compound & case & theory & remark & removal energy (at the easiest site found, with any ligands taken from the surface) [eV] \\
\hline
F-for-OH exchanged GaN(10-10) at 4.1 per nm², with one OH on each top Ga and one H on each top N before the exchange & removal of one surface atom as GaF3(g), periodic surface cell, 0.99 nm² in area & HSE06//r²SCAN+rVV10 & not checked against measurements; an upper bound & 6.25 \\